DFT results

[DFT-PBE] cubic Cu₂MgGd (space group Fm3̄m, no. 225): highest magnetic moment on any atom = 7.01 μB, magnetization = 0.00 T, magnitude of the spin polarisation of the Fermi-level density of states = 0.0 %, min(E_non-FM) − EFM = -3 meV per magnetic atom
[DFT-r2SCAN] CaLu2O4 (space group Cmcm): calculated minimum vertical gap between the valence and conduction bands = 3.69 eV
[DFT-r2SCAN] hexagonal GaIrV₄C₂ (space group P6̄m2, no. 187): theoretical density = 8.81 g cm⁻³, formation energy with respect to competing phases = 1 meV atom⁻¹, cohesive energy per atom = 6.10 eV atom⁻¹, electronic density of states at the Fermi level N(EF) = 0.51 per eV per atom
[DFT-r2SCAN] tetragonal MnSrN₂ (space group I4̄2d, no. 122): theoretical density = 5.01 g cm⁻³, cohesive energy per atom = 4.36 eV atom⁻¹, electronic density of states at the Fermi level N(EF) = 0.162 per eV per atom
[DFT-r2SCAN] hexagonal TlZnSm (space group P6₃/mmc, no. 194): theoretical density = 9.73 g cm⁻³, formation energy with respect to competing phases = 47 meV atom⁻¹, electronic density of states at the Fermi level N(EF) = 0.39 per eV per atom
[DFT-r2SCAN] cubic CoSc₂Sb₂ (space group Pn3̄m, no. 224): theoretical density = 5.90 g cm⁻³, formation energy with respect to competing phases = 169 meV atom⁻¹, cohesive energy per atom = 4.30 eV atom⁻¹, electronic density of states at the Fermi level N(EF) = 0.57 per eV per atom
[DFT-PBE] cubic PbPd₂Gd (space group Fm3̄m, no. 225): highest magnetic moment on any atom = 6.96 μB, magnetization = 0.00 T, magnitude of the spin polarisation of the Fermi-level density of states = 0.0 %, min(E_non-FM) − EFM = -2 meV per magnetic atom
[DFT-r2SCAN] cubic SnRhCoTi (space group F4̄3m, no. 216): theoretical density = 9.08 g cm⁻³, formation energy with respect to competing phases = 4 meV atom⁻¹, cohesive energy per atom = 5.10 eV atom⁻¹, electronic density of states at the Fermi level N(EF) = 0.18 per eV per atom